Computed values

monoclinic Gd₄NCl₅ (C2/m) by DFT-r2SCAN => Gd 5d orbital occupancy per atom 1.8, VBM-referenced center of mass of the occupied Gd 5d partial DOS -3.22 eV, Gd 4f orbital occupancy per atom 7.1, VBM-referenced center of mass of the occupied Gd 4f partial DOS -5.82 eV, N 2p orbital occupancy per atom 4.0, VBM-referenced center of mass of the occupied N 2p partial DOS -4.12 eV